Computed values

the reaction CHCCCHO* → CHCCCH* + O* on Ir(100) / harmonic transition-state theory on rev-vdW-DF2 (remark: this method missed its lab check on barriers) / log10 of the forward rate constant in s⁻¹ (200 °C) 2.2 / log10 of the forward rate constant in s⁻¹ (300 °C) 4.1 / log10 of the forward rate constant in s⁻¹ (400 °C) 5.4 / log10 of the backward rate constant in s⁻¹ (300 °C, per site at unit coverages) -0.1